Calculations on Fe3CoPt2 (P2/m, monoclinic) (-3.6% biaxial strain parallel to (010), zero out-of-plane strain) with DFT-r2SCAN yield a calculated electronic band gap of 0.00 eV.